Simulation summary

At the r2SCAN ΔSCF on r2SCAN+rVV10 geometries level, a C atom (in C6H18HfN3; bonded to 3 H and N; C-N 1.47 Å; one of 5 alike) of the adsorbed product of the step Hf(NMe2)4 → Hf(NMe2)3* + NMe2* on bare Mo(110) (coverage 0.89 per nm²) (remark: its lab check passed, but had no case like this; the product may have lower forms) shows a C 1s core-level binding energy (CLBE, Fermi-level reference, aligned to one measured peak) of 285.64 eV.
At the r2SCAN level, a Zn atom (bonded to 4 O; to 5 O without the defect; 3.72 Å from the defect) at an O vacancy (charge +2; the missing O was bonded to 2 In, 1 Ga and 1 Zn; nearest metals Ga at 2.1 Å, In at 2.4 Å, Zn at 2.6 Å, In at 2.8 Å and Zn at 3.2 Å) in InGaZnO4 with an amorphous structure (remark: such values missed their lab check; a learned potential made the glass; includes a lasting rearrangement of the glass) shows a ⁶⁷Zn C_Q of 24.5 MHz and an asymmetry parameter η of the electric field gradient tensor of 0.60.